Task: estimate the r2SCAN+rVV10 with HSE06 band edges result for vanadium at the niobium position in AgCu2NbSe4 (P-42m).
Answer: transition level above valence band (0/-1) 1.68 eV and transition level below conduction band (0/-1) 0.34 eV

Q: What does HSE06 give for interstitial H in RhSnS (P21/c)?
A: The transition level above valence band (+1/0) is 0.52 eV and the transition level below conduction band (+1/0) is 0.03 eV.

Task: estimate the r2SCAN result for the Sc2Fe3Al(0001) surface (P6_3/mmc) (outermost layer a half-occupied layer of Al, subsurface Sc).
Answer: surface energy 1.99 J/m2

Task: estimate the r2SCAN+rVV10 result for a neutral missing fluorine atom (v_F) in SnF4 (I4/mmm) (4e site (0, 0, 0.25), under F-rich conditions).
Answer: formation energy 4.06 eV

Task: estimate the HSE06 result for the (001) surface of MgTe2O5 (Pbcn) (ending in Te over O, from the bulk band edges).
Answer: ionization potential 5.08 eV

Q: What does HSE06 give for the BaCa(O2)2(001) surface (P-1) (outermost layer CaO2, subsurface O, from the bulk band edges)?
A: The ionization potential is 4.54 eV.

Q: What does r2SCAN+rVV10 give for the In4Se5S(100) surface (C2/m) (outermost layer InSe, subsurface Se)?
A: The surface energy is 0.29 J/m2.

Q: What does r2SCAN give for the sulfur–vacancy pair moving on the nitrogen sublattice in AlN (doubly positive) (remark: The guest and the vacancy have formal charges of one sign, so they may repel, and be kept together only by the definition; this method missed its lab check)?
A: The migration barrier (within the (0 0 1) plane) is 4.79 eV.